First-principles data

A (310)-oriented surface of calcium nickel oxide Ca2Ni3O8 (C2/m) (spin-restricted) was studied in r2SCAN+rVV10, where its surface energy equals 1.69 J/m². A (112)-oriented surface of Al2SbAs (P-4m2) was studied in r2SCAN+rVV10, where its surface energy equals 0.81 J/m². Within r2SCAN+rVV10, the (210) surface of S8O (Pca21) is found to have a surface energy of 0.17 J/m². A (001)-oriented surface of hafnium nitride Hf4N5 (C2/m) was studied in r2SCAN, where its surface energy equals 1.61 J/m². Within r2SCAN+rVV10, a (111)-oriented surface of calcium cadmium selenide CaCdSe2 (P-4m2) is found to have a surface energy of 0.56 J/m². A (001)-oriented surface of NbS2Br2 (C2/m) was studied in r2SCAN+rVV10, where its surface energy equals 0.12 J/m². A (20-1)-oriented surface of Cu2Ga2Te3S (C2) was studied in r2SCAN, where its surface energy equals 0.42 J/m². A (11-20)-oriented surface of magnesium titanium oxide MgTi2O4 (R3m) was studied in r2SCAN, where its surface energy equals 1.58 J/m².